First-principles data

Task: estimate the DFT (PBEsol) result for tungsten substituting for molybdenum (WMo) in a sheet of moly disulfide (1 in 12).
Answer: CBM depth below vacuum 4.16 eV

Q: What does DFT (PBE) give for the (11-20) surface of Si3Ge2Sn [P3m1] (4.1 Å film, hydrogen-capped)?
A: The centre-to-centre vertical distance between the film's highest and lowest atoms other than hydrogen is 2.217 Å and the closest contact distance among atoms other than hydrogen is 2.359 Å.